According to DFT (r2SCAN), an In atom (bonded to 5 O and 1 H; to 6 O without the defect; 1.98 Å from the defect) at an O vacancy holding one H (charge +1; as H on metal; the missing O was bonded to 4 In; nearest metals In at 2.1 Å, In at 2.1 Å, In at 2.4 Å, In at 2.5 Å and In at 3.6 Å) in amorphous In-Zn-O with In:Zn = 1:1 (remark: such values missed their lab check, which had only other elements; a learned potential made the glass) has a C_Q(¹¹⁵In) of 86 MHz and an asymmetry ηQ of the quadrupole coupling tensor of 0.79.
At the DFT (r2SCAN) level, an In atom (bonded to 5 O; 3.80 Å from the defect) at an O vacancy holding one H (charge -1; as H on metal; the missing O was bonded to 1 In and 3 Zn; nearest metals Ga at 1.5 Å, In at 1.8 Å, Zn at 2.5 Å, Zn at 2.6 Å and Zn at 3.3 Å) in amorphous In-Ga-Zn-O (In:Ga:Zn = 1:1:4) (remark: such values missed their lab check, which had only other elements; a learned potential made the glass; metals trap two of the electrons, and in HSE06 such forms are almost never as stable as charge +1) shows a C_Q(¹¹⁵In) of -52 MHz and an asymmetry ηQ of the quadrupole coupling tensor of 0.74.